| compound | case | functional | remark | vertical PL energy, conduction band electron captured by the defect at q = +1 [eV] | vertical photoionization energy for electron emission from charge state 0 [eV] | E_em for hole capture at q = 0 (vertical, if radiative) [eV] | vertical photoionisation energy for hole release from charge state +1 [eV] |
|---|---|---|---|---|---|---|---|
| low quartz (SiO2) | F-Sn pair (FO–SnSi), net spin 0 μB at charge +1 and 1 μB at charge 0, in a metastable form at charge +1 | DFT (r2SCAN) | it has rearranged away from the named sites; such energies were too low in their lab check | 1.81 | 5.47 | 1.14 | 4.80 |